First-principles data

The (0001) surface of Fe2Al in P-3m1 (12.7 Å film) was studied in DFT-PBEsol, where its surface energy equals 2.95 J/m².